Computed values

r²SCAN+rVV10 run on otherwise hydrogen-terminated Si(001) 2x1 surface with rebonded SB-type steps, reaction Br* + H* → HBr(g) (recombinative desorption) at the two atoms of the upper terrace's last dimer (Si-Br and Si-H), A = 4.73 nm² per surface cell (remark: a structure isn't fully relaxed) finished: ZPE(separated products) − ZPE(initial state) = -0.08 eV
r²SCAN run on amorphous In-Ga-Zn-O (In:Ga:Zn = 2:3:1), In atom (bonded to 5 O; to 6 O without the defect; 2.25 Å from the defect) at an O vacancy with one H 2.9 Å away (charge -1; as H on metal; the missing O was bonded to 1 In and 2 Ga; the metals nearest to the vacant site are Ga at 1.4 Å, Ga at 1.6 Å, In at 2.2 Å, Ga at 2.8 Å and Ga at 3.5 Å) (remark: not checked against measurements; a learned potential made the glass; metals trap two of the electrons, and in HSE06 such forms are almost never as stable as charge +1; without the cell's charged background, about 0.2 eV higher per unit of positive charge; with the core hole its sign may differ) finished: In 1s binding energy shift without final-state effects, relative to the In average in the defect-free film = 0.69 eV, initial-state In 1s core-level binding energy shift relative to the same atom in the defect-free structure = 0.42 eV
r²SCAN molecular dynamics run on monoclinic ZrO2(001) after fluorination, with 7.5 bridging F per nm², recoil ejection of Zr from the surface, kick along the outward normal to Zr, 4 Zr-O and 2 Zr-F bonds to the surface, 1.14 Å below the highest atom, 1.07 nm² cell at 0 K (remark: not checked against measurements; may be off, as the trajectory didn't conserve energy well; the free atom's calculated spin isn't the real one's; it passes close to another atom) finished: recoil threshold Eth, Zr removed as ZrF2O = 13.6 eV
LDA on r²SCAN+rVV10 geometries run on bulk layered hexagonal (P63/mmc) GaN (remark: not checked against measurements) finished: excess energy over wurtzite bulk (P63mc) = 486.9 meV per cation
HSE06 on r²SCAN geometries run on amorphous In-Ga oxide (In:Ga = 1:1), O atom (neighbours Ga at 1.92 Å (which has 5 O), In at 2.11 Å (5 O), In at 2.23 Å (6 O), In at 2.40 Å (4 O); 2.73 Å from the defect) at an O vacancy (charge 0; the missing O was bonded to 2 In and 1 Ga; nearest metals Ga at 1.6 Å, In at 2.0 Å, In at 2.3 Å, In at 3.6 Å and In at 3.7 Å) (remark: such values missed their lab check; a learned potential made the glass) finished: C_Q (e²qQ/h) of ¹⁷O = -2.29 MHz, η (EFG) = 0.26
HSE run on 4H-silicon carbide, carbon-site beryllium (Be_C), 4H polytype, charge -1, spin 1/2, on the quasi-cubic site of C, about Cs symmetry, nucleus: C with 4 Si at 1.86 to 1.90 Å, 3.19 Å from the atom with the most spin, mean of 2 alike finished: smallest-magnitude principal value of the ¹³C hyperfine tensor = 1.22 MHz, principal ¹³C hyperfine coupling constant of intermediate magnitude = 1.59 MHz, ¹³C hyperfine principal value Azz (largest in magnitude) = 6.80 MHz, core polarisation term of the ¹³C isotropic HFCC = -1.47 MHz
HSE run on Ge vacancy near the SiO2/Si0.75Ge0.25(110) interface (Si0.75Ge0.25 strained to Si), z = 6.8 Å into Si0.75Ge0.25, with z = 0 at interface 1, site surrounded by 1 Ge and 3 Si nearest neighbours (remark: one site in one model) finished: net spin magnetic moment in charge state -2 = 0.00 μB, smallest Si-Si interatomic distance across the vacant site (charge state -2) = 2.59 Å
rev-vdW-DF2//r²SCAN+rVV10 run on AlN(0001)-(2×2):H with N adatoms, reaction GeH4(g) + H* → GeH3* + H2(g) (exchange with a surface group; the molecule's H atom bonds to the surface group's H atom, and the rest of the molecule stays on the surface) at a surface N adatom, A = 1.00 nm² per surface cell (remark: not checked against measurements; the product isn't quite the equation's) finished: reverse barrier height with respect to the products in their adsorbed state = 0.31 eV
LAK ΔSCF on r²SCAN geometries run on amorphous In-Ga-Zn oxide (In:Ga:Zn = 1:1:4), In atom (with a share of the trapped electrons; neighbours O at 2.08, 2.15, 2.24, 2.41 and 2.48 Å; nearest metal Ga at 2.58 Å; 1.77 Å from the defect) at an O vacancy with one H 4.2 Å away (charge -1; as H on metal; the missing O was bonded to 1 In and 3 Zn; the metals nearest to the vacant site are Ga at 1.5 Å, In at 1.8 Å, Zn at 2.5 Å, Zn at 2.6 Å and Zn at 3.3 Å) (remark: not checked against measurements; a learned potential made the glass; metals trap two of the electrons, and in HSE06 such forms are almost never as stable as charge +1; without the cell's charged background, about 0.2 eV higher per unit of positive charge) finished: In 3d core-level binding energy shift relative to the In average in the defect-free film = -0.58 eV
r²SCAN run on zirconium nitride (ZrN) (space group Fm-3m), B at a vacancy trap on the N sublattice, B adjacent to 6 Zr finished: B vibrational energy ħω (lowest of three modes, frozen host lattice) = 80 meV, B vibrational energy ħω (middle of three modes, frozen host lattice) = 80 meV, highest B vibrational frequency ħω in the rigid-lattice approximation = 80 meV
PBE0-D3(BJ) on r²SCAN+rVV10 geometries run on amorphous La2Si2O7 network, reaction Si-O + NH3 → Si-NH2 + H-O of one molecule with one Si-O bond, single site picked for low TS energy, d(Si–O) = 1.63 Å, attacked Si coordination 4 O, leaving O coordination 1 Si + 2 La, angles to the bond at that O = 100°, 130° (remark: barely checked against measurements; a learned potential made the glass; other bonds change too; probably about 0.2 eV too low, to judge by coupled cluster on molecules; the search is unsure in glasses with a metal; the highest of 3 saddles; includes the molecule's move from another atom, where it may react more easily) finished: barrier to reaction from the molecule's energetically most favourable state beside the bond = 0.94 eV
ωB97M-V//ωB97X-D3(BJ) run on the gas-phase dissociation Zr(SiH3)(NMe2)3⁺ → Zr(SiH3)(NMe2)2 + NMe2⁺ (rearranged) (remark: not checked against measurements) finished: D(0 K) = 2.51 eV